{"formula": "bare Ru(0001)", "case": "reaction [C2H5O]* + HfI4 → I* + [C2H5O]HfI3 at a full inhibitor layer of ethanol (bound by EtOH → C2H5O* + ½ H2; 5.7 per nm²), 1.57 nm² cell", "xc": "optB88-vdW//r²SCAN+rVV10", "remark": "not checked against measurements; the separated products may be too high", "ΔE_rxn (separated reactants → separated products) [eV]": -0.75}
{"formula": "the reaction CHCHC(C)O* + O* → CCHC(C)O* + OH* on Mo(321)", "xc": "RPBE//rev-vdW-DF2", "remark": "not checked against measurements", "ΔE_r (each adsorbed species calculated separately) [eV]": 0.29}
{"formula": "methylated amorphous SiO₂ with 2.8 Si-CH₃/nm² and 1.4 OH/nm² (model of SiOCH)", "case": "reaction O-H* + AlCl3 → O-AlCl2* + HCl, 1.45 nm² cell", "xc": "HSE06-D3(BJ)//r²SCAN+rVV10", "remark": "not checked against measurements; one patch of a glass that a learned potential made; the slab may have a lower form", "ΔE_rxn (separated reactants → adsorbed products) [eV]": -0.86, "ΔE_rxn (separated reactants → separated products) [eV]": -0.33, "energy of desorption of the volatile product [eV]": 0.53}